formula; case; method; remark; result
gas-phase dissociation LaH(OMe)2⁻ → LaH(OMe) + OCH3⁻; -; ωB97M-V//ωB97X-D3(BJ); not checked against measurements; dissociation energy at 0 K 3.77 eV
an extra Li atom in organosilicate glass (SiCOH) with one methyl group to three Si; charge +1, Fermi level at mid-gap, mean over cells' lowest sites; DFT (r2SCAN); "not checked against measurements; the glass is a bond-switching model"; "solution energy (against bulk Li) -1.47 eV; solution energy (against a free Li atom) -3.04 eV"
the reaction Al(acac)(CH3)* → Al(acac)* + CH3* on Al-terminated RuAl(100); acac: acetylacetonate; optB88-vdW//rev-vdW-DF2; this method puts whole depositions too far uphill; reaction energy (each species adsorbed separately) 0.73 eV
Mo(110) (clean surface); "bis(ethylbenzene)molybdenum adsorbed on a full inhibitor layer of acetic acid (bound by AcOH → C2H3O* + O* + ½ H2; 3.9 per nm²), 1.54 nm² cell"; transition-state theory on r2SCAN+rVV10; "not checked against measurements; with estimated vibrations"; "Arrhenius activation energy of molecular desorption (250 °C) 1.16 eV; log10 of the prefactor of molecular desorption in s⁻¹ (250 °C) 18.4; log10 of the rate constant of molecular desorption in s⁻¹ (150 °C) 4.6; log10 of the rate constant of molecular desorption in s⁻¹ (250 °C) 7.3; log10 of the rate constant of molecular desorption in s⁻¹ (350 °C) 9.0"